First-principles data

Ti vacancy in a stack of amorphous HfO2 and amorphous SiO2 between TiN(001) electrodes with 1.7 more O per nm², 4.2 Å inside the electrode from interface 1 (with the amorphous HfO2), at a site bonded to 6 N, 8.6×10¹³ per cm²; LAK (remark: one site in one model; not checked against measurements); formation energy at the electrode Fermi level, referenced to hcp Ti: 2.31 eV
H interstitial in a stack of amorphous ZrO₂ between two TiN(001) electrodes with 5.2 more O per nm², in the electrode, 2.7 Å from interface 1, 8.6×10¹³ cm⁻²; PBEsol (remark: one site in one model; its own relaxation would lower it; not checked against measurements); defect formation energy at the electrode Fermi level, referenced to H₂ molecules: 2.03 eV